ScGaMgO4 (space group R3m, rhombohedral) by PET-OMAD-S (machine-learned potential) → average volume per atom 11.2 Å^3/atom
FeB-type LaSi (space group Pnma, orthorhombic), arsenic substitutional on silicon, substitution level 1/16 by r2SCAN+SOC → mean density of states in a window of roughly ±0.4 eV centred on E_F 0.729 states/eV per atom